Calculated properties

Ti7MnB8 [Cm] / PBEsol / average nearest-neighbor distance at the 7-coordinate Ti site 2.341 Å
HfTi3O8 [P2] / r²SCAN / average nearest-neighbor distance at the 7-coordinate Ti site 2.147 Å
Ti2Ta3Si4 [P21/c] / r²SCAN / average nearest-neighbor distance at the 7-coordinate Ti site 2.772 Å